1. Ta2Ba2O7 (space group Cmcm): r²SCAN wavenumber of the most intense infrared band 157 cm^-1, intensity of the strongest IR band 2866 km/mol, sum of IR intensities 14311 km/mol, ω_LO,max 869 cm^-1
2. Al2CaSr5O8F2 (space group Fmm2): r²SCAN wavenumber of the most intense infrared band 756 cm^-1, intensity of the strongest IR band 1473 km/mol, sum of IR intensities 9876 km/mol, ω_LO,max 832 cm^-1